Within DFT (r2SCAN), tetragonal As2BaRh4 (P42/mnm) is found to have a mean atomic volume of 17.5 Å^3/atom.
Within r2SCAN+rVV10, triclinic C14H10ClN3O4 (P-1) is found to have an electron effective mass along a direction 21° from [1−10] of 12 m_0.
Within r2SCAN+U, cubic Ba4CrO12Ta3 (Im-3m) is found to have a barium 5d density of states at the Fermi energy per eV per barium atom of 0.038, a chromium 3d density of states at the Fermi energy per eV per chromium atom of 0.16, a tantalum 5d density of states at the Fermi energy per eV per tantalum atom of 0.85 and an oxygen 2p density of states at the Fermi energy per eV per oxygen atom of 0.051.
hexagonal Ga2Mg3RhY3 (P-62m) was studied in DFT (r2SCAN), where its optical reflectivity R at 450 nm equals 44 %, its optical reflectivity R at 550 nm equals 62 %, its optical reflectivity R at 633 nm equals 55 % and its optical reflectivity R at 650 nm equals 54 %.